## α-quartz SiO2(10-10) with 7.6 vicinal silanols per nm², etch step (*O)3SiF + Cl2(g) → (*O)2SiClF + *OCl (Cl2 breaking the Si-O back bond), computational cell spanning 1.31 nm² in the surface plane
RPBE//r2SCAN+rVV10 results
remark: not checked against measurements; the reference surface relaxed to a lower form
adsorption energy before reaction (negative if bound): 0.07 eV
reaction energy (from the separated reactants to the product): 3.44 eV
reaction energy (from the separated reactants to the product, at the best site found): 2.63 eV

## (2×1)-reconstructed Si(001) slab with the remaining surface sites capped by H atoms, reaction In(CH3)3(g) → In(CH3)2* + CH3* (dissociative adsorption) at the two atoms of one dimer (bare Si and bare Si), calculated in a cell of 2.36 square nanometers
HSE06-D3(BJ)//r2SCAN+rVV10 with a ωB97M-V cluster correction results
remark: not checked against measurements
adsorption energy before reaction (negative if bound): -0.87 eV
reaction energy (from the separated reactants to the product): -3.31 eV